Simulation summary

| Formula | Symmetry | Case | Method | Remark | Theoretical electronic band gap [eV] | lab value |
|---|---|---|---|---|---|---|
| Hf3Si2 | - | slab cut parallel to the (101) plane, about 8 Å thick, with Ti for the outermost Hf | HSE06 hybrid DFT | - | 0.00 | - |
| Cd3ZnHgSeTe4 | Pm, No. 6 | - | B1WC | - | 1.04 | - |
| SrScIn | - | (100) film, about 7 Å thick (on the ordered crystal's own axes) | optB88-vdW | - | 0.00 | - |
| Fe2CoPt2Ni | P4mm, No. 99 | - | HSE06 hybrid DFT | - | 0.00 | - |
| Zr4PtIn2Ga | I4/mmm | - | HSE06 hybrid DFT | - | 0.00 | - |
| MgGeSbAs | I212121, No. 24 | - | HSE12 | - | 1.23 | - |
| MoSi2-type OsAl2 (110) | - | 8.9 Å film | TASK | - | 0.00 | - |
| SbP | R3m, No. 160 | nanosheet, 5 layers | PBEsol+D3(BJ) | - | 0.00 | - |
| CaTiF6 (100) | C2/m, No. 12 | 4.1 Å film | optB88-vdW | - | 4.45 | - |
| AuCu2In4 | - | slab cut parallel to the (100) plane, about 11 Å thick (on the ordered crystal's own axes) | HSE06 hybrid DFT | - | 0.00 | - |
| MoPtPdNi | P4mm | (110) surface, 3.8 Å film | HSE06 hybrid DFT | - | 0.00 | - |
| InGaP2 | Cm | (010) surface, 8.0 Å film | HISS | - | 2.20 | InGaP2 (phase not stated): band gap = 1.83 eV (p-type layer in tandem cell) |
| In6N2AsPSb2 | Cm, No. 8 | - | SCAN+rVV10 | - | 0.00 | - |
| Ag2HgGeS2Te2 | Fmm2 | - | HSE06 hybrid DFT | doubtful | 0.41 | - |
| Mg3AuZn2 (110) | P4/mmm, No. 123 | 4.7 Å film | WC | - | 0.00 | - |
| Ir3B2 | Fdd2, No. 43 | - | DFT-LDA | - | 0.00 | - |